Simulation summary

AgInSn [Pmc2_1, no. 26]
functional: TM
remark: doubtful: it includes the strain energy of another functional's geometry
formation energy: -0.02 eV/atom

ordered Si0.5Ge0.5 [P6_3/mmc, no. 194]
functional: r2SCAN
formation energy: 0.47 eV/atom

C2Ge3Pb3 [Cm, no. 8]
functional: MS0
remark: doubtful: it includes the strain energy of another functional's geometry
formation energy: 0.76 eV/atom

GeNaP [R3m, no. 160]
functional: PET-OMat-S (machine-learned potential)
formation energy: -0.30 eV/atom

NaLiMgTe2 [P3m1]
functional: r2SCAN+D3(BJ)
formation energy: -1.15 eV/atom

Al2Au2CuTi2Zn [P-4m2, no. 115]
functional: r2SCAN
formation energy: -0.34 eV/atom

AuIn [I4_1/amd, no. 141]
functional: HSE06
remark: doubtful: it includes the strain energy of another functional's geometry
formation energy: -0.08 eV/atom
measured: AuIn (phase not stated): formation enthalpy = -10.8 kcal/mol (298.15 K)

Hg2PbS4Zn [I-42m, no. 121]
functional: optB88-vdW
formation energy: -0.67 eV/atom

HfNb5S12TaZr [P1, no. 1]
functional: HSE06
formation energy: -1.28 eV/atom

AgCa10Cu [I4/mmm, no. 139]
functional: PBEsol
formation energy: -0.04 eV/atom

magnesium silicon arsenide [Pna2_1, no. 33]
functional: PBEsol
formation energy: -0.29 eV/atom

Mg5Pd [P4/mmm, no. 123]
functional: MS-B86bl
formation energy: -0.25 eV/atom

Pb6HgTe7 [I4/mmm]
functional: PBEsol
formation energy: -0.31 eV/atom

AlCuIn4Se8 [P-42m, no. 111]
functional: PBEsol
formation energy: -0.52 eV/atom

Be2Ti [P6/mmm, no. 191]
functional: PBEsol
formation energy: -0.14 eV/atom

Ir3LaPt2 [P6/mmm, no. 191]
functional: PET-OMat-S (machine-learned potential)
formation energy: -0.53 eV/atom

W3SSe5 [P3m1]
functional: rVV10
formation energy: -0.28 eV/atom

Al3As2N [Cmc21]
functional: LAK
remark: doubtful: it includes the strain energy of another functional's geometry
formation energy: -0.74 eV/atom

AlInZn3 [P6_3mc, no. 186]
functional: PBEsol
formation energy: 0.11 eV/atom

Fe5Ge2Mo [P-4m2, no. 115]
functional: PET-OMat-S (machine-learned potential)
formation energy: -0.01 eV/atom

CaLaPd [Cmcm, no. 63]
functional: SevenNet-l3i5 (machine-learned potential)
formation energy: -0.58 eV/atom

AgAuTi4 [P4/mmm, no. 123]
functional: PBEsol
formation energy: -0.23 eV/atom

AuBr3Cs4 [Cmmm, no. 65]
functional: PET-OMat-S (machine-learned potential)
formation energy: -1.52 eV/atom

BBiCaO4 [C2/m, no. 12]
functional: PBEsol
formation energy: -2.25 eV/atom

Al3Ir2PdTi3 [P-62m, no. 189]
functional: BLYP
formation energy: -0.87 eV/atom

Tl2Ga2AlAs5 [R3m]
functional: r2SCAN+SOC
formation energy: -0.25 eV/atom

Al2GaN4Sc [Cm, no. 8]
functional: MS2
remark: doubtful: it includes the strain energy of another functional's geometry
formation energy: -1.13 eV/atom

AgBaH6Ir [F-43m, no. 216]
functional: RPA@r2SCAN
formation energy: -0.28 eV/atom

Ga5N4Sb [Imm2]
functional: HSE06
formation energy: -0.21 eV/atom

AgAl2CuS2Te2 [C2, no. 5]
functional: PET-OMAD-S+D3(BJ) (machine-learned potential)
formation energy: -0.46 eV/atom

CdHgSe4Zn2 [Cm, no. 8]
functional: HSE06
formation energy: -0.69 eV/atom

F6GaLiTl2 [P-3m1, no. 164]
functional: PBEsol
formation energy: -2.35 eV/atom